LDA run on Ti6GeSb (Amm2), 1 + 1 superlattice (remark: doubtful: it includes the strain energy of another functional's geometry) finished: formation energy = -0.42 eV per atom
r²SCAN run on Rh₆FeIr (P6̄m2), m/n superlattice, m = 1, n = 1 (remark: doubtful) finished: formation energy = -0.06 eV per atom